Simulation summary

| Crystal | Space group | Case | Theory | Remark | Result |
|---|---|---|---|---|---|
| Ti$_{3}$In$_{2}$ | R-3m, no. 166 | - | r2SCAN-L | - | average DOS within approximately ±0.2 eV of the Fermi level 0.793 states/eV per atom; degree of spin polarisation around E$_{F}$ -27.92 %; maximum spin magnetic moment on a single atom 0.768 μB |
| BiGaO$_{3}$ | R-3, no. 148 | substitutional S impurity at the O site, 1 out of 24 | DFT-r2SCAN | - | a 5.156 angstrom; mean distance between the dopant and its 3 nearest neighbours 2.519 angstrom; relative change in volume per atom 4.007 % |
| Zr$_{3}$Ti$_{2}$N$_{5}$ | Immm, no. 71 | (010) slab, film 4.4 angstroms in thickness | DFT (LDA) | doubtful: it includes the strain energy of another functional's geometry | specific surface energy 1.80 J m⁻² |
| RbCdIrCl$_{6}$ | P312, no. 149 | neutral missing Cl atom, 27-atom simulation cell | DD-RSH-CAM | - | calculated largest gap near E$_{F}$ 5.137 eV; calculated gap between the highest occupied and lowest unoccupied levels 5.137 eV; total magnetic moment per cell 1 μB; maximum spin magnetic moment on a single atom 0.702 μB |
| In$_{6}$AlP$_{6}$As | R3m, no. 160 | substitutional Ga impurity at the In site (site 1 of 6), 1 out of 18 | DFT-PBEsol | doubtful: it relaxed to a cell whose proportions differ from the given one's by over 8% | ΔE$_{sub}$ -0.30 eV |
| Y$_{2}$MnNi$_{3}$Ga$_{4}$ | P-4m2, no. 115 | neutral missing Ni atom (5-fold site), 30-atom simulation cell | r2SCAN+rVV10 | - | average DOS within approximately ±0.4 eV of the Fermi level 0.617 states/eV per atom; degree of spin polarisation around E$_{F}$ -1.63 %; total magnetic moment per cell 10.42 μB; maximum spin magnetic moment on a single atom 3.758 μB |
| In6AlP5Sb2 | P1 | neutral O interstitial, 28-atom cell, from the pure elements | DFT (LDA) | doubtful: it includes the strain energy of another functional's geometry | E$_{form}$ -3.29 eV |
| LaCo$_{4}$B | P6/mmm, no. 191 | - | DFT-r2SCAN | - | average DOS within approximately ±0.4 eV of the Fermi level 0.864 states/eV per atom; degree of spin polarisation around E$_{F}$ -62.55 %; maximum spin magnetic moment on a single atom 1.863 μB |
| GaAlN$_{2}$ | Cm, no. 8 | substitutional Si impurity at the Ga site (site 1 of 2), 25% Si doping | SCAN | - | calculated largest gap near E$_{F}$ 3.470 eV; calculated gap between the highest occupied and lowest unoccupied levels 0.000 eV |
| pyrite-type RuO$_{2}$ | - | substitutional Nb impurity at the Ru site, 1 out of 8 | DFT-HSE06 | - | average DOS within approximately ±0.4 eV of the Fermi level 0.298 states/eV per atom |
| SiSn | Pmm2, no. 25 | - | DFT-HSE06 | - | calculated gap between the highest occupied and lowest unoccupied levels 0.125 eV |
| Y$_{2}$PdGa | Fm-3m, no. 225 | substitutional La impurity at the Y site, 1 out of 16 | DFT-PBEsol | - | average DOS within approximately ±0.4 eV of the Fermi level 0.699 states/eV per atom |
| BaSr$_{3}$Sb$_{2}$O | I4mm, no. 107 | (100) slab, film 5.0 angstroms in thickness | BLYP+D3 | - | IP 1.45 eV |
| SrNi$_{4}$P$_{2}$ | Cmmm, no. 65 | (100) slab, film 9.7 angstroms in thickness | DFT-HSE06 | - | average DOS within approximately ±0.2 eV of the Fermi level 0.372 states/eV per atom |
| YInBi$_{2}$ | P4/mmm, no. 123 | (110) slab, film 11.8 angstroms in thickness | PET-OMat-S (machine-learned potential) | - | specific surface energy 0.39 J m⁻² |
| LiZrCu3Au | R3m | - | DFT-r2SCAN | doubtful: the cell and its end members may not have kept one structure | mixing enthalpy with respect to F-43m LiZrCu$_{4}$ and F-43m LiZrAu$_{4}$ -56.93 meV atom⁻¹ |